## NiBaSe₂O₈ [R-3]
r2SCAN+rVV10 results
largest spin moment on one atom: 1.714 μB

## monoclinic tungstia [P2₁/c], Ti_W (site 2 of 2), substituted fraction x = 1/8
r2SCAN meta-GGA results
largest spin moment on one atom: 0.722 μB

## CoV₂BaO₈(10-10) surface [P-3], d_slab = 8.9 Å
r2SCAN meta-GGA results
largest spin moment on one atom: 3.155 μB

## CrCsSe₂(11-20) surface [R-3m], d_slab = 7.7 Å
DFT (PBEsol) results
largest spin moment on one atom: 3.066 μB

## cubic perovskite barium metastannate, Mo_Sn, substituted fraction x = 1/7
HSE06 hybrid DFT results
remark: doubtful: differences from other cells or methods may come from unequal k-meshes, smearings or other settings
largest spin moment on one atom: 1.646 μB

## antiferrodistortive strontium titanium trioxide, substitutional vanadium on the strontium site, substituted fraction x = 1/8
r2SCAN meta-GGA results
remark: doubtful: differences from other cells or methods may come from unequal k-meshes, smearings or other settings
largest spin moment on one atom: 2.445 μB

## FeCa₄O₅ [I4/m]
PBEsol+U results
largest spin moment on one atom: 3.765 μB

## Ta₂Mn₂O₇ [C2/m]
r2SCAN+rVV10 results
remark: not the ground state
largest spin moment on one atom: 4.298 μB